Computed values

formula & symmetry & theory & result \\
\hline
RuCo$_3$Sc$_4$ & P4/mmm & r²SCAN & nearest-neighbour Sc–Co distance 2.70 Å; nearest-neighbour Sc–Ru distance 2.74 Å \\
KSn2VF8 & P-1 & r²SCAN+U+rVV10 & Curie temperature 0.37 K; T$_{ord}$ (mean field) 0.77 K; Weiss constant θ 0.77 K; total magnon bandwidth W$_{mag}$ 0.37 meV \\
Pd$_2$Ni$_5$Cr & I4/mmm & r²SCAN & magnitude of C$_Q$(Pd) 8.99 MHz; Pd NQR frequency ν$_{NQR}$ (highest line) 2.70 MHz \\
ReB2-type tungsten diboride & P6$_3$/mmc & r²SCAN & average Bader volume per W atom 12.9 Å^3; average Bader volume per B atom 7.8 Å^3 \\